DFT results

r2SCAN with a full core hole run on amorphous InGaZnO4 (cooled at 270 K/ps), O atom (of a hydroxyl; neighbours Ga at 1.85 Å (which has 4 O), Ga at 1.99 Å (5 O); H at 0.982 Å; 0.98 Å from the defect) at interstitial H (charge +1; as a hydroxyl; nearest metals Ga at 2.3 Å, Zn at 2.5 Å, Zn at 2.6 Å, Ga at 2.6 Å and Zn at 2.8 Å), 1 eV broadening, energy scale calibrated to ZnO's measured peak (remark: not checked against measurements; a learned potential made the glass; includes a lasting rearrangement of the glass) finished: oxygen K-edge photoabsorption cross section at peak 1 of 4 = 1.21 Mb, O K-edge absorption cross section at the 2nd of 4 peaks = 1.06 Mb, maximum cross-section of the 3rd of 4 peaks in the O K-edge absorption spectrum = 0.57 Mb, O K-edge XAS intensity at the top of peak 4 of 4 (as a cross section) = 0.57 Mb